First-principles data

| Compound | Symmetry | Case | Method | Remark | Quadrupolar coupling constant χ of oxygen-17 [MHz] |
|---|---|---|---|---|---|
| monoclinic hafnium oxide | No. 14 | Hf-site Ti complexed with Hf-site Lu, charge 0, spin 1/2, about C1 symmetry, nucleus: O with 1 Ti at 1.82 Å, 1 Hf at 2.19 Å and 1 Lu at 2.24 Å, 2.58 Å from the atom with the most spin | r2SCAN on HSE06 geometries | the sign means little, as η is near 1 | -2.15 |